Computed values

At the GGA-PBE level, PdNiZn2 (No. 47) (sheared by +2.4% between the [100] and [001] axes) shows an average nearest-neighbor distance of 2.557 Å, a shortest Pd nearest-neighbour distance of 2.632 Å and a longest Pd–neighbour distance in the first coordination sphere of 2.829 Å.